First-principles data

Compound & Symmetry & System & Method & Cohesive energy E$_{coh}$ [eV/atom] & experiment \\
\hline
NbRh3 & Pm-3m & - & r²SCAN & 6.26 & - \\
Li$_3$Al$_2$ & R-3m, No. 166 & - & r2SCAN+rVV10 & 2.66 & - \\
Ag$_7$PbP$_3$S$_{12}$ & P2$_1$/c, No. 14 & - & r2SCAN+rVV10 & 3.47 & - \\
europium monoxide (EuO) & Fm-3m, No. 225 & - & r2SCAN+rVV10 & 5.74 & - \\
Rb(H2SeO3)(HSeO3) & P212121 & - & r²SCAN & 3.58 & - \\
CsCl-type thallium bromide & Pm-3m, No. 221 & - & r2SCAN+rVV10 & 2.87 & cohesive energy 111.5 kcal/mol, or 2.418 eV per atom (CsCl type) \\
CaCu5-type lanthanum pentanickel & P6/mmm, No. 191 & - & r2SCAN+rVV10 & 5.03 & - \\
epsilon-Cu$_3$Sn & Cmcm, No. 63 & - & r²SCAN & 3.69 & - \\
magnetoplumbite-type barium hexaferrite & - & - & r²SCAN & 5.28 & - \\
thorium sesquisulfide (Th$_2$S$_3$) & Pnma, No. 62 & - & r2SCAN+rVV10 & 6.64 & - \\
AuCu3-type YPd$_3$ & - & r2SCAN-optimized structure & RPA & 4.66 & - \\
Na$_2$Ti$_2$As$_2$O & I4/mmm, No. 139 & - & r²SCAN & 4.31 & - \\
CsBa$_2$SnS$_4$Cl & P2$_1$/c, No. 14 & - & r²SCAN & 4.16 & - \\
nickel orthoborate kotoite & - & - & r²SCAN & 5.76 & - \\
CaMg$_2$Bi$_2$ & P-3m1, No. 164 & - & r2SCAN+rVV10 & 2.89 & - \\
α-antimony telluride & - & - & r²SCAN & 2.51 & cohesive energy 2.53 eV per atom (heats of formation) \\
La$_3$Si$_2$ & P4/mbm, No. 127 & - & r2SCAN+rVV10 & 5.18 & - \\
gallium trichloride (GaCl$_3$) & C2/m, No. 12 & - & r²SCAN & 2.97 & GaCl3 (phase not stated): cohesive energy 2.97 eV per atom (heats of formation) \\
AlB2-type TaB2 & P6/mmm & - & r²SCAN & 7.42 & cohesive energy 502.9 kcal/mol (derived from formation enthalpy at 298 K) \\
Nb5Ga3 & I4/mcm & on the r2SCAN structure & RPA & 5.78 & - \\
beta-UO3 & P21 & - & r²SCAN & 6.68 & - \\
BaFeF$_4$ & Cmc2$_1$, No. 36 & - & r2SCAN+rVV10 & 5.10 & - \\
KSb & P2$_1$/c, No. 14 & - & r²SCAN & 2.28 & - \\
EuIn$_2$As$_2$ & P6$_3$/mmc, No. 194 & - & r2SCAN+rVV10 & 3.56 & - \\